Computed values

crystal, symmetry, case, theory, integrated spin density summed over all B sites [electrons], integrated spin density summed over all Be sites [electrons], integrated spin density summed over all N sites [electrons]
h-BN, P63/mmc, "Be on B's site next to Be on B's site, at the measured lattice, charge -1, spin 1/2, about C2 symmetry", PBEsol on HSE06 geometries, 0.04, 0.04, 0.92